HSE06//r2SCAN+rVV10 predicts that the reaction O(surface) + 2 HCl(g) → 2 Cl(surface) + H2O(g) on rearranged form of bare β-Ga2O3(010), after replacing 0.7 O per nm² by 2 Cl each (1.37 nm² cell) (remark: not checked against measurements; a rebuilt layer, which a real surface needn't reach) has a mean reaction energy between zero coverage and this coverage of -2.78 eV.
HSE06 + Boltzmann transport with a constant relaxation time predicts that La₄B₄Cl₅ in C2/m (r2SCAN-relaxed structure, b < c < a) (remark: the same calculation in r2SCAN missed its lab check on Hall coefficients for a constant mean free path; may not be converged; so anisotropic that a polycrystal's value can lie far from the mean; numerically unsure, as it hardly conducts in one direction) has a direction-averaged ordinary low-field Hall coefficient RH at 295 K (negative for electrons) of 57.2 ×10⁻¹⁰ m³/C.
r2SCAN + a wind-force scattering model predicts that the jump of one host Zr atom into a neighboring Zr vacancy in AlZr in Cmcm (d = 4.08 Å, Δ(x, y, z) = (0, 0.32, 0.5) in fractional coordinates) (remark: this method missed its lab check; its sign is often wrong in transition metals) has a wind effective charge–resistivity product K for current along the hop direction (negative if the atom is pushed with the electrons) of -211 micro-ohm cm, an effective wind charge number times resistivity, K, current along the b axis (negative if the atom is pushed with the electrons) of -195 micro-ohm cm and an electron-wind coefficient K = Z*_wind ρ for current along c (negative for a push along the electron flow) of -255 micro-ohm cm.
B2GP-PLYP-D3(BJ)//ωB97X-D3(BJ) gives the reaction Si(SiH₃)F₂(g) + e⁻ → SiF₂⁻(g) + SiH₃(g) (remark: not checked against measurements) a thermodynamic threshold energy at 0 K of 0.96 eV.
r2SCAN+rVV10 predicts that La- and W-codoped o-HfO₂ (Pca2₁), La at 12.5% and W at 6.25% of the cation sublattice (stress-free cell, one SQS of composition Hf₂₆La₄W₂O₆₄, uniform +P to -P reversal, polar ↔ spacer layers) has a mean displacement of the anion sublattice relative to the cation sublattice of 0.498 angstrom and an effective charge per anion over the polarization reversal path of -1.96 e.
CCSD(T)//PBE0-D3(BJ) gives the gas-phase reaction MoF6 + H2O → MoF5(OH) + HF (remark: not checked against measurements) a reaction enthalpy ΔHr at T = 298 K of 5.4 kJ mol⁻¹.
r2SCAN-D4/SMD//B3LYP-D4 gives the aqueous-phase reaction between Si(OH)₂(CH₃)(OSiH₃) and NH₃ forming Si(OH)₂(CH₃)(NH₂) and SiH₃(OH) (1 M in pure H2O, no dissociation, no explicit solvent waters) (remark: checked against only a few measurements) a reaction Gibbs energy ΔrG at 25 °C of 56.3 kJ mol⁻¹.
RPBE//r2SCAN+rVV10 gives the etch step (*N)2(*NH)Si(OH) + HF(g) + H2O(g) → (*N)2SiF(OH)···*NH2 + H2O(g) (HF adding across the Si-N back bond (to *NH), with H2O as the proton's relay) on β-Si3N4(0001) with 6.0 NH2 and 6.0 NH per nm² (1.50 nm² cell) (remark: not checked against measurements) a simultaneous adsorption energy of both reactant molecules (below zero when bound) of -0.66 eV, a net energy change from isolated reactants to isolated products of 1.16 eV, an overall reaction energy at the best site identified (reactants and products both separated) of 0.99 eV and an E(adsorbed products) − E(separated reactants) of 0.85 eV.
HSE06+D3(BJ)//r2SCAN+rVV10 gives Bi_2 cluster on the clean α-Al₂O₃(0001) surface (most stable configuration found, no reaction with the surface) (remark: the same calculation in r2SCAN+rVV10 missed its lab check; the flat form isn't level) a per-atom dissociation energy of the supported cluster into isolated adatoms of 1.02 eV, an E_detach (one atom to an isolated adatom) of 2.04 eV and an Eb/n relative to isolated gas-phase atoms (positive = bound) of 2.06 eV.
PBE0-D3(BJ) on r2SCAN+rVV10 geometries gives one Cl2 molecule in low-k organosilicate glass (SiCOH) with a 2:3 CH3:Si ratio (Si₂₇C₁₈O₄₅H₅₄ supercell) (diffusion bottleneck in a single cell, its center 1.96 Å from the closest atom of the guest-free glass, closest contact d(Cl–H) = 2.62 Å) (remark: not checked against measurements; the glass is a bond-switching model; for the intact gas, which may also react with the glass; a lower path may be missing) an activation energy for permeation, from the gas phase to the top of the easiest path through the glass of 0.17 eV and an activation energy for diffusion, from the most stable site to the top of the easiest path through the glass of 0.58 eV.
PBEsol predicts that GaAuLi₂ in F4̄3m (remark: not checked against measurements) has a total Fermi surface area, summed over both spins of 34.5 Å⁻², a mean Fermi velocity vF of 10.8 ×10⁵ m/s and a g(EF), electronic density of states per atom at the Fermi level of 0.295 states/(eV atom).
RPBE on rescaled PBEsol geometries gives a free-standing 1.36 nm thick (111) film of Pt in Fm-3m (6 atomic layers) a g(EF), electronic density of states per atom at the Fermi level of 2.13 states/(eV atom).